Computed values

When an O atom (neighbours Ga at 1.85 Å (which has 4 O), Ga at 1.86 Å (4 O), Ga at 1.93 Å (3 O); 3.13 Å from the defect) at an O vacancy (charge 0; the missing O was bonded to 3 Ga; nearest metals Ga at 1.4 Å, Ga at 1.6 Å, Ga at 2.3 Å, Ga at 3.4 Å and Zn at 3.4 Å) in amorphous Ga-Zn oxide (Ga:Zn = 2:1) is calculated with HSE06 ΔSCF on r²SCAN geometries (remark: not checked against measurements; a learned potential made the glass), the core-level O 1s binding-energy shift (relative to its element's mean in the defect-free film) is 0.29 eV.

When tetraisopropoxohafnium adsorbed on a full inhibitor layer of acetylacetone (enol) (bound by Hacac → C5H7O2* + ½ H2; 2.7 per nm²), less one molecule per cell, on bare W(110) (1.48 nm² cell) is calculated with r²SCAN+rVV10 (remark: not checked against measurements), the molecular adsorption energy (negative if bound) is -1.38 eV.

We ran ωB97M-V//ωB97X-D3(BJ) on the gas-phase dissociative ionization e⁻ + InMe3(py) → InMe2(py)⁺ + CH3 + 2 e⁻ (py: pyridine) (remark: not checked against measurements) and found that its thermochemical threshold energy at 0 K is 7.56 eV.

When one Ar atom in carbon-doped oxide (SiCOH) with two CH3 for every three Si (amorphous Si27C18O45H54 model) (at one cell's lowest site, centred 2.79 Å from the nearest atom of the undisturbed glass, closest contact Ar to H 2.89 Å, at rest) is calculated with r²SCAN+rVV10 (remark: the glass is a bond-switching model), the harmonic wavenumber of the guest with the glass held still (highest mode) is 70 cm-1, the harmonic wavenumber of the guest with the glass held still (2nd highest mode) is 60 cm-1 and the harmonic wavenumber of the guest with the glass held still (3rd highest mode) is 40 cm-1.

When SiHCl3/Mo(111) is calculated with rev-vdW-DF2 (remark: some starts fell apart, so it may be short-lived), the zero-point energy change on adsorption is -0.04 eV, the net Bader charge on the adsorbate is -0.19 e, the work function change on adsorption (one adsorbate per 1.2 nm²) is -0.33 eV and the highest harmonic wavenumber of the adsorbate is 1941 cm-1.

When an O atom (neighbours Ga at 1.82 Å (which has 4 O), Zn at 1.97 Å (4 O), Zn at 2.03 Å (4 O); H at 2.29 Å; 2.29 Å from the defect) at an O vacancy holding one H (charge -1; as H on metal; the missing O was bonded to 3 In; nearest metals In at 1.6 Å, In at 1.9 Å, In at 2.1 Å, Zn at 3.0 Å and Zn at 3.3 Å) in amorphous InGaZnO4 with a low mass density of 4.75 g cm⁻³ is calculated with LAK ΔSCF on r²SCAN geometries (remark: not checked against measurements; a learned potential made the glass; it may ionize in a larger cell; metals trap two of the electrons, and in HSE06 such forms are almost never as stable as charge +1; without the cell's charged background, about 0.2 eV higher per unit of positive charge), the core-level O 1s binding-energy shift (relative to its element's mean in the defect-free film) is -0.71 eV.

We ran LDA on tetragonal (P42/nmc) HfO2 with Zr on 25% of the cation sites, the dopants occupying adjacent cation planes in turn, normal to the c axis of the polar phase (stress-free, Hf24Zr8O64 cell) (remark: the same calculation in r2SCAN+rVV10 missed its lab check; functionals disagree widely) and found that its mean static permittivity (at fixed strain) is 51.0, its lowest principal static permittivity (at fixed strain) is 18.7, its middle principal static permittivity (at fixed strain) is 65.7 and its highest principal static permittivity (at fixed strain) is 68.4.

When B-doped wurtzite AlN with B on 16.7% of cation sites ((0001) film at -2% biaxial strain, one quasi-random Al40B8N48 cell, single domain) is calculated with r²SCAN+rVV10 (remark: linear only in small strains), the clamped-ion elastic constant C33 is 553 GPa.